Simulation summary

gas-phase reaction Hf(CF3)(OMe)3 → Hf(OMe)3 + CF3 by a collision-limit estimate on ωB97M-V//PBE0-D3(BJ) (remark: not checked against measurements) => upper-bound log10 k(p→∞) at 200 °C, with k in s⁻¹ -16.9, upper-bound log10 k(p→∞) at 300 °C, with k in s⁻¹ -10.3, upper-bound log10 k(p→∞) at 400 °C, with k in s⁻¹ -5.6
gas-phase reaction TeCl(hmds) → TeCl + hmds, hmds: bis(trimethylsilyl)amido by a collision-limit estimate on PBE0-D3(BJ) (remark: not checked against measurements; spin-orbit coupling is treated only roughly) => upper-bound log10 k(p→∞) at 200 °C, with k in s⁻¹ -8.1, upper-bound log10 k(p→∞) at 300 °C, with k in s⁻¹ -3.3, upper-bound log10 k(p→∞) at 400 °C, with k in s⁻¹ 0.1